Simulation summary

At the SOGGA level, the (100) surface plane of Nb6Mo (C2/m) (10.2 Å thick) shows a work function Φ of 3.96 eV.
According to PBEsol+SOC, the (11-20) surface plane of Np2NSb (R-3m) (6.7 Å thick) has a net magnetic moment μ of 1.70 μ_B/atom.
According to HISS+SOC, ordered Mg0.4Cd0.6S (Imm2) has a computed electronic band gap of 3.20 eV.
At the DFT-r2SCAN level, Cs2AgAs (Cmcm) shows a bulk modulus K of 18 GPa.
According to DFT-r2SCAN, the (110) surface plane of WCr5 (C2/m) (11.0 Å thick) has an average nearest-neighbor distance ⟨dNN⟩ of 2.372 Å, a geometric slab thickness excluding atomic radii of 9.668 Å and a minimum interatomic distance of 2.241 Å.
At the DFT-r2SCAN level, a neutral lanthanum monovacancy in La2Co2Si (R-3m) (relative to the pure elements, supercell of 35 atoms) shows a defect formation enthalpy ΔHf of 2.35 eV.
At the TASK level, DyAg2In (Fm-3m) shows a density of states N(E) averaged over approximately EF ± 0.2 eV of 2.077 states/eV per atom, a mean carrier speed at the Fermi energy of 1.373 10⁵ m/s, a spin polarisation near the Fermi level of -85.79 % and a largest on-site spin moment of 4.685 Bohr magnetons.
At the DFT-r2SCAN level, Ba2Zn6In (P-3m1) shows a density of states N(E) averaged over approximately EF ± 0.4 eV of 0.490 states/eV per atom.